Simulation summary

an O vacancy near the interface of Al2O3 on In-terminated InP(001), 3.3 Å into the amorphous Al2O3 from interface 2, the lower cation-terminated (001) face of InP against Al2O3, at a site bonded to 3 Al | HSE06 hybrid DFT (remark: one site in one model; one charge is only metastable; a nearby site is lower; a lower state of another sort isn't counted; includes a wider rearrangement of the stack; a lower structure may be missing; this method missed its lab check) | +2/0 trap level above the valence band edge of amorphous Al2O3 3.01 eV | depth of the (+2/0) defect level below the conduction band edge of amorphous Al2O3 2.42 eV
bond scission of adsorbed SiH(CH3)3 that gives Si(CH3)3* and H* on nickel (111) | rev-vdW-DF2 (remark: not checked against measurements) | reaction energy with each species adsorbed separately -1.09 eV